Simulation summary

## Bi2Ta3S6 (space group P-62m)
r2SCAN results
spin polarisation of the current, negative for the minority spin: 0.0 %
lowest plasma frequency of any direction: 2.54 eV
highest plasma frequency of any direction: 2.57 eV
resistivity times mean free path: 33.9 10⁻¹⁶ Ω m²
resistivity times mean free path, along the best axis: 29.9 10⁻¹⁶ Ω m²
resistivity times mean free path, along the worst axis: 46.4 10⁻¹⁶ Ω m²

## NaNiAs (space group P4/nmm)
r2SCAN results
spin polarisation of the current, negative for the minority spin: 0.0 %
lowest plasma frequency of any direction: 2.28 eV
highest plasma frequency of any direction: 5.24 eV
resistivity times mean free path: 11.4 10⁻¹⁶ Ω m²
resistivity times mean free path, along the best axis: 8.6 10⁻¹⁶ Ω m²
resistivity times mean free path, along the worst axis: 33.7 10⁻¹⁶ Ω m²